Simulation summary

## GaN (P63mc) with O on 1.39% of the N sites (6.1×10²⁰ cm⁻³), periodic array of neutral dopants, at the undoped r2SCAN lattice, site symmetry 3m
DFT (r2SCAN) results
remark: not checked against measurements
average bond length around O: 2.026 Å
smallest first-neighbour distance around oxygen: 2.023 Å
max. O NN distance: 2.037 Å
distance of O from the ideal lattice position: 0.00 Å
average distance from the original host atom to its nearest neighbors before substitution: 1.948 Å

## F-43m GaAs host with oxygen incorporated at 3.12% of the arsenic lattice positions (6.9×10²⁰ cm⁻³), periodic array of neutral dopants, at the undoped r2SCAN lattice, site symmetry -43m
DFT (r2SCAN) results
remark: not checked against measurements
average bond length around O: 2.169 Å
distance of O from the ideal lattice position: 0.00 Å
average distance from the original host atom to its nearest neighbors before substitution: 2.454 Å

## F-43m InP host with oxygen incorporated at 1.56% of the phosphorus lattice positions (3.1×10²⁰ cm⁻³), periodic array of neutral dopants, at the undoped r2SCAN+rVV10 lattice, site symmetry -43m
DFT (r2SCAN) results
remark: not checked against measurements
average bond length around O: 2.304 Å
distance of O from the ideal lattice position: 0.00 Å
average distance from the original host atom to its nearest neighbors before substitution: 2.549 Å